{"formula": "amorphous In-Ga-Zn oxide (In:Ga:Zn = 3:1:1)", "case": "O atom (neighbours In at 2.13 Å (which has 5 O), In at 2.13 Å (6 O), In at 2.14 Å (6 O), In at 2.35 Å (5 O)), defect-free, quenched sample 8, 1 eV broadening, energy scale calibrated to ZnO's measured peak", "xc": "r2SCAN with a full core hole", "remark": "not checked against measurements; a learned potential made the glass", "peak absorption cross section at the oxygen K edge (1st peak out of 2) [Mb]": 1.16, "O K-edge absorption cross section at the 2nd of 2 peaks [Mb]": 0.85}
{"formula": "third transition state in the aqueous cleavage of the In-As bond of In(OH)2(H2O)-AsH2 (a cluster model of InAs) by acetic acid", "case": "3 further explicit waters, etchant at 1 mol/L, a path on which the metal first binds the new group; at this point: In-As breaks", "xc": "ωB97M-V/SMD//B3LYP-D4", "Wiberg bond index of the In–As bond to the leaving group": 0.13, "IAO charge on the central In atom [e]": 1.50, "IAO charge on the leaving As [e]": 0.15}
{"formula": "a-InZnO (In:Zn = 5:1)", "case": "In atom (bonded to 6 O; 2.70 Å from the defect) at an O vacancy (charge +2; the missing O was bonded to 3 In; nearest metals In at 2.2 Å, In at 2.4 Å, In at 2.7 Å, Zn at 2.9 Å and In at 3.4 Å)", "xc": "r2SCAN meta-GGA", "remark": "such values missed their lab check, which had only other elements; a learned potential made the glass", "¹¹⁵In NQCC (C_Q) [MHz]": -250, "quadrupolar asymmetry parameter ηQ": 0.28}
{"formula": "ordered Sc0.125Al0.875N", "sg": "Cm, no. 8", "case": "substitutional Ba impurity at the Al site (BaAl), chemically ordered alloy, 2a site, 4 N neighbors, mean bond length 1.91 Å", "xc": "DD-RSH-CAM", "remark": "a lower state may be missing; this method missed its lab check on levels", "zero-phonon line for electron capture in charge state 0 [eV]": 3.95, "structural relaxation energy after a defect of charge 0 captures an electron [eV]": 0.84, "mean energy of the phonons coupled to electron capture by a center of charge 0 [meV]": 66, "Huang–Rhys factor (lower bound) for electron capture in the 0 charge state": 12.7, "classical barrier height Eb for radiationless electron capture at defect charge 0 [eV]": 2.89, "PL peak position for radiative electron capture by the 0 charge state [eV]": 3.11}